Computed values

Crystal & Symmetry & Case & Functional & Remark & Result \\
\hline
MgRhCuSn & F-43m & - & BEEF-vdW & - & density of states within about 0.4 eV of the Fermi level 0.410 states/eV per atom \\
MnFePt2Ni4 & C2/m & Zn substituting for Fe, 1 in 4 & r²SCAN & - & density of states within about 0.4 eV of the Fermi level 0.820 states/eV per atom; spin polarisation near the Fermi level -54.72 %; net spin moment of the cell 38.63 μB; largest spin moment on one atom 3.719 μB \\
Zr₆B₂CS₃ & P1̄ & - & r²SCAN & - & density of states within about 0.4 eV of the Fermi level 0.313 states/eV per atom \\
Sc₂FeAg & P4/mmm & Agᵢ×, periodic cell with 32 atoms & HSE & - & density of states within about 0.4 eV of the Fermi level 0.334 states/eV per atom \\
MgPt₂Al & P4/mmm & (110) surface plane, 8.2 Å thick film & r²SCAN+SOC & doubtful: it includes the strain energy of another functional's geometry & surface energy 1.60 J/m2 \\
CdTiTeO₆ & P312 & (112̄0) surface plane, 10.3 Å thick film & r²SCAN & - & electron affinity 5.33 eV \\
SrScAgSeTe2 & Cmcm & (110) surface, 8.1 Å film & r²SCAN+D3(BJ)-ATM & - & surface energy 0.65 J/m2 \\
Ca₃MgO₄ & Pmmm & Mgᵢ×, periodic cell with 32 atoms & PBE0 & - & theoretical widest gap near the Fermi level 3.791 eV; theoretical gap between filled and empty levels 1.768 eV \\
Ta₅Ti₃C₈ & C222 & Mg(Ti) (site 2 of 2), 1/6 substitution & SCAN+rVV10 & doubtful: it includes the strain energy of another functional's geometry & substitution energy 2.78 eV \\
Ga₃AlNP₃ & Pmm2 & In(Al), 1/4 substitution & HSE & - & substitution energy 1.19 eV \\
calcium diselenite & C2/c & (001) surface plane, 13.4 Å thick film & r²SCAN & - & ionization energy 6.77 eV \\
LaAgOSe & P4/nmm & (100) surface, 6.1 Å film & HSE & - & electron affinity 2.56 eV \\